compound  symmetry  theory  remark  ΔHf [eV atom⁻¹]  observed
Ga2NAs  R3m  PBE+D3(BJ)  doubtful: it includes the strain energy of another functional's geometry  0.1  -
CuAg2TeS3I  Cm  PBEsol  -  -0.1  -
WC-type TaC  -  PET-OMat-S (machine-learned potential)  -  -0.2  TaC (Fm-3m): formation enthalpy -146.5 kJ/mol (298 K)
MgCd5O6  Cm  PBE  -  -1.3  -